Calculated properties

Task: estimate the binary-encounter-Bethe (BEB) theory on G0W0 levels//ωB97X-D3(BJ) result for gaseous GaBr3(OMe2) (name: tribromo(dimethyl ether)gallium) (remark: not checked against measurements).
Answer: total ionisation cross section σ_ion for 12 eV electrons 1.26 Å², total ionisation cross section σ_ion for 15 eV electrons 4.58 Å², total ionisation cross section σ_ion for 20 eV electrons 9.91 Å², total ionisation cross section σ_ion for 30 eV electrons 16.9 Å², total ionisation cross section σ_ion for 50 eV electrons 22.2 Å² and total ionisation cross section σ_ion for 70 eV electrons 23.0 Å²

Q: What does binary-encounter-Bethe (BEB) theory on G0W0 levels//ωB97X-D3(BJ) give for gaseous ZnFBr (name: bromofluorozinc) (remark: not checked against measurements)?
A: The total ionisation cross section σ_ion for 12 eV electrons is 0.135 Å², the total ionisation cross section σ_ion for 15 eV electrons is 1.02 Å², the total ionisation cross section σ_ion for 20 eV electrons is 2.70 Å², the total ionisation cross section σ_ion for 30 eV electrons is 5.11 Å², the total ionisation cross section σ_ion for 50 eV electrons is 7.21 Å² and the total ionisation cross section σ_ion for 70 eV electrons is 7.80 Å².

Q: What does binary-encounter-Bethe (BEB) theory on G0W0 levels//ωB97X-D3(BJ) give for gaseous RhCl2 (name: rhodium dichloride) (remark: not checked against measurements)?
A: The total ionisation cross section σ_ion for 12 eV electrons is 0.297 Å², the total ionisation cross section σ_ion for 15 eV electrons is 2.09 Å², the total ionisation cross section σ_ion for 20 eV electrons is 5.13 Å², the total ionisation cross section σ_ion for 30 eV electrons is 8.95 Å², the total ionisation cross section σ_ion for 50 eV electrons is 11.9 Å² and the total ionisation cross section σ_ion for 70 eV electrons is 12.5 Å².

Q: What does binary-encounter-Bethe (BEB) theory on G0W0 levels//ωB97X-D3(BJ) give for gaseous SrCl2 (name: strontium dichloride) (remark: not checked against measurements)?
A: The total ionisation cross section σ_ion for 12 eV electrons is 0.918 Å², the total ionisation cross section σ_ion for 15 eV electrons is 3.28 Å², the total ionisation cross section σ_ion for 20 eV electrons is 6.26 Å², the total ionisation cross section σ_ion for 30 eV electrons is 9.60 Å², the total ionisation cross section σ_ion for 50 eV electrons is 11.6 Å² and the total ionisation cross section σ_ion for 70 eV electrons is 11.5 Å².

Q: What does binary-encounter-Bethe (BEB) theory on G0W0 levels//ωB97X-D3(BJ) give for gaseous SnO(OH) (name: hydroxooxotin) (remark: not checked against measurements)?
A: The total ionisation cross section σ_ion for 12 eV electrons is 0.246 Å², the total ionisation cross section σ_ion for 15 eV electrons is 1.19 Å², the total ionisation cross section σ_ion for 20 eV electrons is 2.87 Å², the total ionisation cross section σ_ion for 30 eV electrons is 5.10 Å², the total ionisation cross section σ_ion for 50 eV electrons is 6.98 Å² and the total ionisation cross section σ_ion for 70 eV electrons is 7.44 Å².

Q: What does binary-encounter-Bethe (BEB) theory on G0W0 levels//ωB97X-D3(BJ) give for gaseous Zn(GeH3)Cl (name: chloro(germyl)zinc) (remark: not checked against measurements)?
A: The total ionisation cross section σ_ion for 12 eV electrons is 0.379 Å², the total ionisation cross section σ_ion for 15 eV electrons is 2.16 Å², the total ionisation cross section σ_ion for 20 eV electrons is 4.89 Å², the total ionisation cross section σ_ion for 30 eV electrons is 8.41 Å², the total ionisation cross section σ_ion for 50 eV electrons is 10.8 Å² and the total ionisation cross section σ_ion for 70 eV electrons is 11.2 Å².

Task: estimate the binary-encounter-Bethe (BEB) theory on G0W0 levels//ωB97X-D3(BJ) result for gaseous Zr(NCO)4 (name: tetrakis(isocyanato)zirconium) (remark: not checked against measurements).
Answer: total ionisation cross section σ_ion for 12 eV electrons 0.171 Å², total ionisation cross section σ_ion for 15 eV electrons 1.78 Å², total ionisation cross section σ_ion for 20 eV electrons 5.68 Å², total ionisation cross section σ_ion for 30 eV electrons 12.5 Å², total ionisation cross section σ_ion for 50 eV electrons 19.1 Å² and total ionisation cross section σ_ion for 70 eV electrons 21.4 Å²

Task: estimate the binary-encounter-Bethe (BEB) theory on G0W0 levels//ωB97X-D3(BJ) result for gaseous MoCl5(SH) (name: pentachloro(sulfanyl)molybdenum) (remark: not checked against measurements).
Answer: total ionisation cross section σ_ion for 12 eV electrons 0.798 Å², total ionisation cross section σ_ion for 15 eV electrons 4.41 Å², total ionisation cross section σ_ion for 20 eV electrons 11.2 Å², total ionisation cross section σ_ion for 30 eV electrons 19.6 Å², total ionisation cross section σ_ion for 50 eV electrons 25.9 Å² and total ionisation cross section σ_ion for 70 eV electrons 26.7 Å²

Task: estimate the binary-encounter-Bethe (BEB) theory on G0W0 levels//ωB97X-D3(BJ) result for gaseous SiF3(SMe) (name: trifluoro(methanethiolato)silane) (remark: not checked against measurements).
Answer: total ionisation cross section σ_ion for 12 eV electrons 0.240 Å², total ionisation cross section σ_ion for 15 eV electrons 0.959 Å², total ionisation cross section σ_ion for 20 eV electrons 2.97 Å², total ionisation cross section σ_ion for 30 eV electrons 6.80 Å², total ionisation cross section σ_ion for 50 eV electrons 10.4 Å² and total ionisation cross section σ_ion for 70 eV electrons 11.6 Å²

Q: What does binary-encounter-Bethe (BEB) theory on G0W0 levels//ωB97X-D3(BJ) give for gaseous MePO3H2 (name: methylphosphonic acid) (remark: not checked against measurements)?
A: The total ionisation cross section σ_ion for 12 eV electrons is 0.0915 Å², the total ionisation cross section σ_ion for 15 eV electrons is 0.754 Å², the total ionisation cross section σ_ion for 20 eV electrons is 2.90 Å², the total ionisation cross section σ_ion for 30 eV electrons is 6.46 Å², the total ionisation cross section σ_ion for 50 eV electrons is 9.89 Å² and the total ionisation cross section σ_ion for 70 eV electrons is 11.0 Å².

Q: What does binary-encounter-Bethe (BEB) theory on G0W0 levels//ωB97X-D3(BJ) give for gaseous SiH3O (name: siloxy radical) (remark: not checked against measurements)?
A: The total ionisation cross section σ_ion for 12 eV electrons is 0.00561 Å², the total ionisation cross section σ_ion for 15 eV electrons is 0.428 Å², the total ionisation cross section σ_ion for 20 eV electrons is 1.73 Å², the total ionisation cross section σ_ion for 30 eV electrons is 3.68 Å², the total ionisation cross section σ_ion for 50 eV electrons is 5.25 Å² and the total ionisation cross section σ_ion for 70 eV electrons is 5.60 Å².

Q: What does binary-encounter-Bethe (BEB) theory on G0W0 levels//ωB97X-D3(BJ) give for gaseous IrOCl4 (name: tetrachlorooxoiridium) (remark: not checked against measurements)?
A: The total ionisation cross section σ_ion for 12 eV electrons is 0.369 Å², the total ionisation cross section σ_ion for 15 eV electrons is 2.67 Å², the total ionisation cross section σ_ion for 20 eV electrons is 7.32 Å², the total ionisation cross section σ_ion for 30 eV electrons is 13.7 Å², the total ionisation cross section σ_ion for 50 eV electrons is 19.0 Å² and the total ionisation cross section σ_ion for 70 eV electrons is 20.1 Å².

Task: estimate the binary-encounter-Bethe (BEB) theory on G0W0 levels//ωB97X-D3(BJ) result for gaseous CrOF2 (name: difluorooxochromium) (remark: not checked against measurements).
Answer: total ionisation cross section σ_ion for 12 eV electrons 0.00442 Å², total ionisation cross section σ_ion for 15 eV electrons 0.146 Å², total ionisation cross section σ_ion for 20 eV electrons 1.35 Å², total ionisation cross section σ_ion for 30 eV electrons 3.44 Å², total ionisation cross section σ_ion for 50 eV electrons 5.65 Å² and total ionisation cross section σ_ion for 70 eV electrons 6.60 Å²

Q: What does binary-encounter-Bethe (BEB) theory on G0W0 levels//ωB97X-D3(BJ) give for gaseous CoH2Cl (name: chlorodihydridocobalt) (remark: not checked against measurements; a ground state's spin is unsure; a species has a lower, rearranged form)?
A: The total ionisation cross section σ_ion for 12 eV electrons is 0.268 Å², the total ionisation cross section σ_ion for 15 eV electrons is 1.23 Å², the total ionisation cross section σ_ion for 20 eV electrons is 2.79 Å², the total ionisation cross section σ_ion for 30 eV electrons is 4.95 Å², the total ionisation cross section σ_ion for 50 eV electrons is 6.97 Å² and the total ionisation cross section σ_ion for 70 eV electrons is 7.63 Å².

Task: estimate the binary-encounter-Bethe (BEB) theory on Hartree-Fock orbitals with an ωB97M-V threshold result for gaseous ScCl3(thf) (name: trichloro(tetrahydrofuran)scandium) (remark: not checked against measurements).
Answer: total ionisation cross section σ_ion for 12 eV electrons 0.163 Å², total ionisation cross section σ_ion for 15 eV electrons 2.50 Å², total ionisation cross section σ_ion for 20 eV electrons 7.56 Å², total ionisation cross section σ_ion for 30 eV electrons 14.8 Å², total ionisation cross section σ_ion for 50 eV electrons 21.1 Å² and total ionisation cross section σ_ion for 70 eV electrons 22.5 Å²

Task: estimate the binary-encounter-Bethe (BEB) theory on G0W0 levels//ωB97X-D3(BJ) result for gaseous Pb(OH)2 (name: dihydroxolead) (remark: not checked against measurements; too low, as an outer core shell is left out).
Answer: total ionisation cross section σ_ion for 12 eV electrons 0.442 Å², total ionisation cross section σ_ion for 15 eV electrons 1.51 Å², total ionisation cross section σ_ion for 20 eV electrons 3.35 Å², total ionisation cross section σ_ion for 30 eV electrons 5.82 Å², total ionisation cross section σ_ion for 50 eV electrons 7.88 Å² and total ionisation cross section σ_ion for 70 eV electrons 8.37 Å²

Task: estimate the binary-encounter-Bethe (BEB) theory on G0W0 levels//ωB97X-D3(BJ) result for gaseous SbOCl (name: chlorooxoantimony) (remark: not checked against measurements).
Answer: total ionisation cross section σ_ion for 12 eV electrons 0.269 Å², total ionisation cross section σ_ion for 15 eV electrons 1.59 Å², total ionisation cross section σ_ion for 20 eV electrons 3.82 Å², total ionisation cross section σ_ion for 30 eV electrons 6.73 Å², total ionisation cross section σ_ion for 50 eV electrons 8.98 Å² and total ionisation cross section σ_ion for 70 eV electrons 9.37 Å²

Q: What does binary-encounter-Bethe (BEB) theory on G0W0 levels//ωB97X-D3(BJ) give for gaseous NiCl2(NHMe2) (name: dichloro(dimethylamine)nickel) (remark: not checked against measurements)?
A: The total ionisation cross section σ_ion for 12 eV electrons is 0.544 Å², the total ionisation cross section σ_ion for 15 eV electrons is 2.49 Å², the total ionisation cross section σ_ion for 20 eV electrons is 6.19 Å², the total ionisation cross section σ_ion for 30 eV electrons is 11.7 Å², the total ionisation cross section σ_ion for 50 eV electrons is 16.6 Å² and the total ionisation cross section σ_ion for 70 eV electrons is 17.9 Å².

Task: estimate the binary-encounter-Bethe (BEB) theory on Hartree-Fock orbitals with an ωB97M-V threshold result for gaseous Ni(O2CH)2 (name: bis(formato)nickel) (remark: not checked against measurements; a ground state's spin is unsure).
Answer: total ionisation cross section σ_ion for 12 eV electrons 0.0156 Å², total ionisation cross section σ_ion for 15 eV electrons 0.487 Å² and total ionisation cross section σ_ion for 20 eV electrons 2.05 Å²

Q: What does binary-encounter-Bethe (BEB) theory on Hartree-Fock orbitals with an ωB97M-V threshold give for gaseous Ni(OAc)2 (name: bis(acetato)nickel) (remark: not checked against measurements; a ground state's spin is unsure)?
A: The total ionisation cross section σ_ion for 12 eV electrons is 0.0354 Å², the total ionisation cross section σ_ion for 15 eV electrons is 0.706 Å² and the total ionisation cross section σ_ion for 20 eV electrons is 3.24 Å².

Q: What does binary-encounter-Bethe (BEB) theory on G0W0 levels//ωB97X-D3(BJ) give for gaseous TaH2F3 (name: trifluorodihydridotantalum) (remark: not checked against measurements)?
A: The total ionisation cross section σ_ion for 12 eV electrons is 0.00211 Å², the total ionisation cross section σ_ion for 15 eV electrons is 0.377 Å², the total ionisation cross section σ_ion for 20 eV electrons is 1.88 Å², the total ionisation cross section σ_ion for 30 eV electrons is 4.54 Å², the total ionisation cross section σ_ion for 50 eV electrons is 7.03 Å² and the total ionisation cross section σ_ion for 70 eV electrons is 8.01 Å².

Task: estimate the binary-encounter-Bethe (BEB) theory on G0W0 levels//ωB97X-D3(BJ) result for gaseous RuOF2 (name: difluorooxoruthenium) (remark: not checked against measurements).
Answer: total ionisation cross section σ_ion for 12 eV electrons 0.169 Å², total ionisation cross section σ_ion for 15 eV electrons 0.594 Å², total ionisation cross section σ_ion for 20 eV electrons 2.15 Å², total ionisation cross section σ_ion for 30 eV electrons 4.75 Å², total ionisation cross section σ_ion for 50 eV electrons 7.34 Å² and total ionisation cross section σ_ion for 70 eV electrons 8.34 Å²